r2SCAN run on amorphous In-Ga oxide (In:Ga = 2:1), O atom (bonded to 2 In and 1 Ga; 3.09 Å from the defect) at interstitial H (charge -1; as H on metal; nearest metals In at 1.8 Å, In at 2.3 Å, Ga at 2.5 Å, In at 3.2 Å and Ga at 3.5 Å) (remark: not checked against measurements; a learned potential made the glass; usually not the lowest form at this charge; without the cell's charged background, about 0.2 eV higher per unit of positive charge; with the core hole its sign may differ) finished: O 1s BE shift (initial state only) vs. mean O BE of the defect-free film = -0.43 eV, initial-state O 1s core-level binding energy shift relative to the same atom in the defect-free structure = 0.02 eV
r2SCAN run on amorphous 1:4:1 indium-gallium-zinc oxide, O atom (bonded to 2 Ga and 1 Zn; 3.65 Å from the defect) at interstitial H (charge -1; as a hydroxyl; nearest metals Zn at 2.7 Å, In at 2.7 Å, In at 3.1 Å, Zn at 3.2 Å and Ga at 3.3 Å) (remark: not checked against measurements; a learned potential made the glass; metals trap two of the electrons, and in HSE06 such forms are almost never as stable as charge +1; without the cell's charged background, about 0.2 eV higher per unit of positive charge; with the core hole its sign may differ) finished: O 1s BE shift (initial state only) vs. mean O BE of the defect-free film = -0.25 eV, initial-state O 1s core-level binding energy shift relative to the same atom in the defect-free structure = 0.05 eV
r2SCAN run on In-Ga-O in the amorphous phase (In:Ga at. ratio 1:1), O atom (bonded to 1 In and 2 Ga; 3.27 Å from the defect) at an O vacancy (charge +2; the missing O was bonded to 2 In and 1 Ga; nearest metals In at 2.1 Å, In at 2.7 Å, Ga at 3.0 Å, Ga at 3.0 Å and Ga at 3.2 Å) (remark: not checked against measurements; a learned potential made the glass; includes a lasting rearrangement of the glass; without the cell's charged background, about 0.2 eV higher per unit of positive charge; with the core hole its sign may differ) finished: O 1s BE shift (initial state only) vs. mean O BE of the defect-free film = 0.42 eV, initial-state O 1s core-level binding energy shift relative to the same atom in the defect-free structure = -0.11 eV
r2SCAN run on In-Ga-O in the amorphous phase (In:Ga at. ratio 1:5), O atom (bonded to 1 In and 2 Ga; 2.37 Å from the defect) at an O vacancy (charge +2; the missing O was bonded to 3 Ga; nearest metals Ga at 1.6 Å, Ga at 2.4 Å, Ga at 3.1 Å, In at 3.3 Å and Ga at 3.6 Å) (remark: not checked against measurements; a learned potential made the glass; includes a lasting rearrangement of the glass; without the cell's charged background, about 0.2 eV higher per unit of positive charge; with the core hole its sign may differ) finished: O 1s BE shift (initial state only) vs. mean O BE of the defect-free film = 0.30 eV, initial-state O 1s core-level binding energy shift relative to the same atom in the defect-free structure = 0.39 eV
r2SCAN run on In-Zn-O in the amorphous phase (In:Zn at. ratio 2:1), O atom (bonded to 2 In and 2 Zn; 3.80 Å from the defect) at an O vacancy holding two H (charge +2; as one H on metal and a hydroxyl; the missing O was bonded to 4 In; nearest metals In at 1.9 Å, In at 2.0 Å, In at 2.4 Å, In at 2.6 Å and In at 3.3 Å) (remark: not checked against measurements; a learned potential made the glass; includes a lasting rearrangement of the glass; without the cell's charged background, about 0.2 eV higher per unit of positive charge; with the core hole its sign may differ) finished: O 1s BE shift (initial state only) vs. mean O BE of the defect-free film = -0.17 eV, initial-state O 1s core-level binding energy shift relative to the same atom in the defect-free structure = 0.19 eV
r2SCAN run on amorphous In-Ga-Zn oxide (In:Ga:Zn = 1:1:4), O atom (bonded to 1 In and 3 Zn; 2.96 Å from the defect) at an O vacancy (charge 0; the missing O was bonded to 4 Zn; nearest metals Zn at 1.6 Å, Zn at 1.9 Å, Zn at 1.9 Å, Zn at 3.0 Å and In at 3.6 Å) (remark: not checked against measurements; a learned potential made the glass; with the core hole its sign may differ) finished: O 1s BE shift (initial state only) vs. mean O BE of the defect-free film = 0.32 eV, initial-state O 1s core-level binding energy shift relative to the same atom in the defect-free structure = 0.03 eV
r2SCAN run on amorphous 1:3:6 indium-gallium-zinc oxide, O atom (bonded to 1 In, 2 Ga and 1 Zn; 3.91 Å from the defect) at interstitial H (charge -1; as H on metal; nearest metals Zn at 1.6 Å, Zn at 1.8 Å, Ga at 2.5 Å, Zn at 3.1 Å and Zn at 3.3 Å) (remark: not checked against measurements; a learned potential made the glass; usually not the lowest form at this charge; without the cell's charged background, about 0.2 eV higher per unit of positive charge; with the core hole its sign may differ) finished: O 1s BE shift (initial state only) vs. mean O BE of the defect-free film = -0.33 eV, initial-state O 1s core-level binding energy shift relative to the same atom in the defect-free structure = -0.31 eV
r2SCAN run on amorphous In-Ga-Zn oxide (In:Ga:Zn = 4:2:3), O atom (bonded to 1 In and 3 Zn; 2.91 Å from the defect) at interstitial H (charge -1; as H on metal; nearest metals Zn at 1.6 Å, In at 2.0 Å, Zn at 2.7 Å, Zn at 2.8 Å and Zn at 3.1 Å) (remark: not checked against measurements; a learned potential made the glass; usually not the lowest form at this charge; includes a lasting rearrangement of the glass; without the cell's charged background, about 0.2 eV higher per unit of positive charge; with the core hole its sign may differ) finished: O 1s BE shift (initial state only) vs. mean O BE of the defect-free film = -0.33 eV, initial-state O 1s core-level binding energy shift relative to the same atom in the defect-free structure = -0.17 eV
r2SCAN run on glassy In2O3, O atom (bonded to 4 In; 2.98 Å from the defect) at an O vacancy (charge +2; the missing O was bonded to 4 In; nearest metals In at 2.3 Å, In at 2.5 Å, In at 2.5 Å, In at 2.7 Å and In at 3.7 Å) (remark: not checked against measurements; a learned potential made the glass; without the cell's charged background, about 0.2 eV higher per unit of positive charge; with the core hole its sign may differ) finished: O 1s BE shift (initial state only) vs. mean O BE of the defect-free film = 0.50 eV, initial-state O 1s core-level binding energy shift relative to the same atom in the defect-free structure = 0.39 eV
r2SCAN run on In-Zn-O in the amorphous phase (In:Zn at. ratio 1:1), O atom (bonded to 2 In and 1 Zn; 3.14 Å from the defect) at interstitial H (charge -1; as a hydroxyl; nearest metals Zn at 2.6 Å, Zn at 2.6 Å, In at 2.7 Å, In at 2.7 Å and Zn at 3.0 Å) (remark: not checked against measurements; a learned potential made the glass; it may ionize in a larger cell; metals trap two of the electrons, and in HSE06 such forms are almost never as stable as charge +1; includes a lasting rearrangement of the glass; without the cell's charged background, about 0.2 eV higher per unit of positive charge; with the core hole its sign may differ) finished: O 1s BE shift (initial state only) vs. mean O BE of the defect-free film = 0.10 eV, initial-state O 1s core-level binding energy shift relative to the same atom in the defect-free structure = -0.04 eV
r2SCAN run on amorphous Ga-Zn oxide (Ga:Zn = 1:2), O atom (bonded to 1 Ga and 2 Zn; 3.37 Å from the defect) at an O vacancy holding one H (charge +1; as H on metal; the missing O was bonded to 1 Ga and 3 Zn; nearest metals Ga at 1.9 Å, Zn at 2.0 Å, Zn at 2.5 Å, Zn at 2.6 Å and Zn at 3.5 Å) (remark: not checked against measurements; a learned potential made the glass; without the cell's charged background, about 0.2 eV higher per unit of positive charge; with the core hole its sign may differ) finished: O 1s BE shift (initial state only) vs. mean O BE of the defect-free film = 0.43 eV, initial-state O 1s core-level binding energy shift relative to the same atom in the defect-free structure = 0.06 eV
r2SCAN run on In-Zn-O in the amorphous phase (In:Zn at. ratio 1:3), O atom (neighbours Zn at 1.88 Å (which has 4 O), Zn at 1.94 Å (4 O), Zn at 1.97 Å (4 O), Zn at 1.99 Å (4 O)), sample 6, generated by quenching, no defect introduced (remark: not checked against measurements; a learned potential made the glass) finished: O 1s BE shift (initial state only) vs. mean O BE of the defect-free film = 0.20 eV
r2SCAN run on amorphous In-Ga-Zn oxide (In:Ga:Zn = 2:1:3), O atom (bonded to 2 In and 2 Zn; 3.74 Å from the defect) at interstitial H (charge -1; as a hydroxyl; nearest metals Zn at 2.4 Å, Ga at 2.5 Å, Ga at 2.5 Å, Ga at 2.6 Å and Zn at 3.3 Å) (remark: not checked against measurements; a learned potential made the glass; metals trap two of the electrons, and in HSE06 such forms are almost never as stable as charge +1; includes a lasting rearrangement of the glass; without the cell's charged background, about 0.2 eV higher per unit of positive charge; with the core hole its sign may differ) finished: O 1s BE shift (initial state only) vs. mean O BE of the defect-free film = 0.07 eV, initial-state O 1s core-level binding energy shift relative to the same atom in the defect-free structure = 0.09 eV
r2SCAN run on amorphous 2:3:1 indium-gallium-zinc oxide, O atom (bonded to 1 In and 2 Ga; 2.71 Å from the defect) at interstitial H (charge -1; as a hydroxyl; nearest metals Ga at 2.3 Å, In at 2.7 Å, In at 2.8 Å, In at 3.1 Å and Ga at 3.2 Å) (remark: not checked against measurements; a learned potential made the glass; it may ionize in a larger cell; metals trap two of the electrons, and in HSE06 such forms are almost never as stable as charge +1; without the cell's charged background, about 0.2 eV higher per unit of positive charge; with the core hole its sign may differ) finished: O 1s BE shift (initial state only) vs. mean O BE of the defect-free film = -0.15 eV, initial-state O 1s core-level binding energy shift relative to the same atom in the defect-free structure = 0.16 eV
r2SCAN run on Ga-Zn-O in the amorphous phase (Ga:Zn at. ratio 5:1), O atom (bonded to 3 Ga; 3.36 Å from the defect) at interstitial H (charge -1; as a hydroxyl; nearest metals Ga at 2.4 Å, Ga at 2.5 Å, Ga at 2.8 Å, Ga at 3.0 Å and Ga at 3.2 Å) (remark: not checked against measurements; a learned potential made the glass; metals trap two of the electrons; includes a lasting rearrangement of the glass; without the cell's charged background, about 0.2 eV higher per unit of positive charge; with the core hole its sign may differ) finished: O 1s BE shift (initial state only) vs. mean O BE of the defect-free film = -0.11 eV, initial-state O 1s core-level binding energy shift relative to the same atom in the defect-free structure = -0.44 eV
r2SCAN run on Ga-Zn-O in the amorphous phase (Ga:Zn at. ratio 2:1), O atom (bonded to 2 Ga and 2 Zn; 3.68 Å from the defect) at interstitial H (charge -1; as a hydroxyl; nearest metals Ga at 2.3 Å, Zn at 2.4 Å, Ga at 2.5 Å, Ga at 2.5 Å and Zn at 2.7 Å) (remark: not checked against measurements; a learned potential made the glass; metals trap two of the electrons; includes a lasting rearrangement of the glass; without the cell's charged background, about 0.2 eV higher per unit of positive charge; with the core hole its sign may differ) finished: O 1s BE shift (initial state only) vs. mean O BE of the defect-free film = 0.84 eV, initial-state O 1s core-level binding energy shift relative to the same atom in the defect-free structure = -0.17 eV
r2SCAN run on amorphous 3:2:1 indium-gallium-zinc oxide, O atom (of a hydroxyl; neighbours Ga at 1.96 Å (which has 5 O), In at 2.21 Å (5 O), In at 2.46 Å (6 O); H at 0.974 Å; 0.97 Å from the defect) at an O vacancy holding two H (charge +2; as one H on metal and a hydroxyl; the missing O was bonded to 2 In and 2 Ga; nearest metals Ga at 1.7 Å, In at 2.3 Å, In at 2.4 Å, Ga at 2.6 Å and In at 3.5 Å) (remark: not checked against measurements; a learned potential made the glass; without the cell's charged background, about 0.2 eV higher per unit of positive charge; with the core hole its sign may differ) finished: O 1s BE shift (initial state only) vs. mean O BE of the defect-free film = 0.77 eV, initial-state O 1s core-level binding energy shift relative to the same atom in the defect-free structure = 1.68 eV
r2SCAN run on glassy Ga2O3, O atom (bonded to 3 Ga; 2.78 Å from the defect) at an O vacancy (charge 0; the missing O was bonded to 3 Ga; nearest metals Ga at 1.4 Å, Ga at 1.6 Å, Ga at 2.3 Å, Ga at 3.1 Å and Ga at 3.6 Å) (remark: not checked against measurements; a learned potential made the glass; with the core hole its sign may differ) finished: O 1s BE shift (initial state only) vs. mean O BE of the defect-free film = -0.02 eV, initial-state O 1s core-level binding energy shift relative to the same atom in the defect-free structure = 0.13 eV
r2SCAN run on In-Zn-O in the amorphous phase (In:Zn at. ratio 5:1), O atom (bonded to 4 In; 2.95 Å from the defect) at an O vacancy holding one H (charge +1; as H on metal; the missing O was bonded to 2 In and 1 Zn; nearest metals Zn at 1.9 Å, In at 2.2 Å, In at 2.5 Å, Zn at 3.2 Å and In at 3.2 Å) (remark: not checked against measurements; a learned potential made the glass; without the cell's charged background, about 0.2 eV higher per unit of positive charge; with the core hole its sign may differ) finished: O 1s BE shift (initial state only) vs. mean O BE of the defect-free film = 0.23 eV, initial-state O 1s core-level binding energy shift relative to the same atom in the defect-free structure = 0.06 eV
r2SCAN run on In-Ga-O in the amorphous phase (In:Ga at. ratio 1:2), O atom (bonded to 4 In; to 3 In without the defect; 3.57 Å from the defect) at interstitial H (charge -1; as a hydroxyl; nearest metals Ga at 2.3 Å, In at 2.5 Å, In at 2.5 Å, In at 2.8 Å and Ga at 3.1 Å) (remark: not checked against measurements; a learned potential made the glass; metals trap two of the electrons, and in HSE06 such forms are almost never as stable as charge +1; includes a lasting rearrangement of the glass; without the cell's charged background, about 0.2 eV higher per unit of positive charge; with the core hole its sign may differ) finished: O 1s BE shift (initial state only) vs. mean O BE of the defect-free film = -0.07 eV, initial-state O 1s core-level binding energy shift relative to the same atom in the defect-free structure = 0.25 eV
r2SCAN run on amorphous In-Ga-Zn oxide (In:Ga:Zn = 1:3:2), O atom (bonded to 2 Ga and 1 Zn; 3.69 Å from the defect) at interstitial H (charge -1; as a hydroxyl; nearest metals Ga at 2.4 Å, Zn at 2.4 Å, In at 2.7 Å, Ga at 3.0 Å and Ga at 3.0 Å) (remark: not checked against measurements; a learned potential made the glass; metals trap two of the electrons, and in HSE06 such forms are almost never as stable as charge +1; without the cell's charged background, about 0.2 eV higher per unit of positive charge; with the core hole its sign may differ) finished: O 1s BE shift (initial state only) vs. mean O BE of the defect-free film = -1.18 eV, initial-state O 1s core-level binding energy shift relative to the same atom in the defect-free structure = -0.10 eV
r2SCAN run on amorphous 2:1:1 indium-gallium-zinc oxide, O atom (bonded to 2 In and 2 Ga; 2.57 Å from the defect) at an O vacancy with one H 2.1 Å away (charge -1; as H on metal; the missing O was bonded to 2 Ga and 1 Zn; the metals nearest to the vacant site are Ga at 1.6 Å, Zn at 1.9 Å, Ga at 1.9 Å, Ga at 2.7 Å and Zn at 3.4 Å) (remark: not checked against measurements; a learned potential made the glass; it may ionize in a larger cell; metals trap two of the electrons, and in HSE06 such forms are almost never as stable as charge +1; without the cell's charged background, about 0.2 eV higher per unit of positive charge; with the core hole its sign may differ) finished: O 1s BE shift (initial state only) vs. mean O BE of the defect-free film = 0.33 eV, initial-state O 1s core-level binding energy shift relative to the same atom in the defect-free structure = 0.07 eV
r2SCAN run on Ga-Zn-O in the amorphous phase (Ga:Zn at. ratio 1:1), O atom (neighbours Ga at 1.84 Å (which has 4 O), Ga at 1.86 Å (4 O), Zn at 1.95 Å (4 O)), sample 6, generated by quenching, no defect introduced (remark: not checked against measurements; a learned potential made the glass) finished: O 1s BE shift (initial state only) vs. mean O BE of the defect-free film = 0.31 eV
r2SCAN run on Ga-Zn-O in the amorphous phase (Ga:Zn at. ratio 1:5), O atom (bonded to 1 Ga and 2 Zn; 3.37 Å from the defect) at an O vacancy (charge +2; the missing O was bonded to 1 Ga and 2 Zn; nearest metals Zn at 2.2 Å, Zn at 2.3 Å, Ga at 2.7 Å, Ga at 3.1 Å and Zn at 3.3 Å) (remark: not checked against measurements; a learned potential made the glass; includes a lasting rearrangement of the glass; without the cell's charged background, about 0.2 eV higher per unit of positive charge; with the core hole its sign may differ) finished: O 1s BE shift (initial state only) vs. mean O BE of the defect-free film = 0.08 eV, initial-state O 1s core-level binding energy shift relative to the same atom in the defect-free structure = 0.18 eV